Q: What does r2SCAN meta-GGA give for AcCdSbO (P4/nmm)?
A: The hole effective mass in the ab plane is 0.25 m0 and the hole mass parallel to the c-axis is 1.9 m0.

Q: What does r2SCAN+rVV10 give for MgAgBi (R3m)?
A: The intensity reflection coefficient at 450 nm is 55 %, the intensity reflection coefficient at 550 nm is 55 %, the intensity reflection coefficient at 633 nm is 57 % and the intensity reflection coefficient at 650 nm is 57 %.